Computed values

We ran DFT-PBEsol on a P substitutional on O (site 2 of 3) in TiSi₃O₈ (Immm) (1 in 24) and found that its substitutional energy is 8.83 eV. When a Cd substitutional on Cu in CuAu₃ (P4/mmm) (1 in 8) is calculated with PET-OMat-S (machine-learned potential), the substitutional energy is -0.02 eV. When P substituting for N (site 2 of 2) in Hf5C2N3 (C2/m) (1 in 9) is calculated with DFT (LDA) (remark: doubtful: it includes the strain energy of another functional's geometry), the substitutional energy is 3.90 eV. We ran r2SCAN+rVV10 on Tl substituting for Cd (next to 3 S and 1 Te) in Cd2MgZnS3Te (Pm) (1 in 8) (remark: doubtful: it includes the strain energy of another functional's geometry) and found that its substitutional energy is 1.64 eV. We ran DFT (LDA) on Ge substituting for Si (next to 1 Mo, 5 Si and 4 W) in W3MoSi8 (Pmmm) (1 in 16) (remark: doubtful: it includes the strain energy of another functional's geometry) and found that its substitutional energy is 0.72 eV. When an Al substitutional on Si (next to 3 N and 1 O) in BaSi₆N₈O (Cm) (1 in 12) is calculated with DFT-r2SCAN, the substitutional energy is 1.59 eV. We ran DFT (LDA) on a Ge substitutional on Si in Ag₂SiTeO₆ (R3) (1 in 4) and found that its substitutional energy is 2.98 eV. When a Hg substitutional on Al (3-fold site) in Al₂NP (P3m1) (under -0.5% of biaxial strain in the (0001) plane (on the ordered crystal's own axes), 1 in 18) is calculated with PBE+D3 (remark: doubtful: it includes the strain energy of another functional's geometry), the substitutional energy is 1.92 eV.